First-principles data

Within DD-r²SCAN, a Sb-on-La substitution in A-type lanthanum oxide (net spin moment: 1 μB for charge +1, 0 μB for charge 0) (remark: one charge is never the lowest (negative U); the host also self-traps holes; from an extrapolated curve; such barriers missed their lab check, and real ones can be far lower) is found to have a classical capture barrier from the configuration-coordinate curves (hole capture at charge 0) of 0.41 eV.